Simulation summary

crystal  space group  system  method  mean outward shift of the defect site's first shell of neighbours [Å]  largest shift of a host atom [Å]
tetragonal TaWCr2  P4/mmm  neutral missing Cr atom, 32-atom supercell  r2SCAN  -0.048  0.070